Simulation summary

Task: estimate the HSE06 result for CoCuIrW [F-43m] (pressure: 6 GPa).
Answer: calculated band gap Eg 0.00 eV